Within SevenNet-l3i5 (machine-learned potential), Ti3ZnAlIn in I4/mmm is found to have a B0 of 115 GPa. Y2CuGa in P4/mmm was studied in r²SCAN, where its electrical resistivity at 300 K equals 40 μΩ cm. Within HSE06, Cs2PbF2At2 in I4/mmm (at 1.5 GPa) is found to have a calculated bandgap of 3.4 eV. When unstrained La2O3 (P-3m1) is measured, the electronic permittivity is 4 (refractive index squared) and the refractive index is 2.03 (at 589 nm, only one index listed). Within r²SCAN, hexagonal lanthanum(III) oxide in P-3m1 (+1.5% axial strain along [1-100] at fixed cross-section) is found to have a lowest zone-centre optic mode frequency (negative when imaginary) of 99.95 cm^-1, a ⟨ε∞⟩ of 4.442 and a static refractive index n(0) averaged over directions of 2.108. Within HSE06, Cs2Mg2PSb in P4mm is found to have a calculated bandgap of 1.6 eV. Within HSE06, Mo3AlNi2 in P3m1 is found to have a density of states N(E) averaged over approximately EF ± 0.2 eV of 0.579 states/eV per atom. AcRhH6 in R-3m ((0001)-plane biaxial strain: -3%) was studied in r²SCAN, where its calculated bandgap equals 2.6 eV. Within evGW0@r2SCAN, Ba2SrS3 in P-3m1 is found to have a calculated bandgap of 4.0 eV.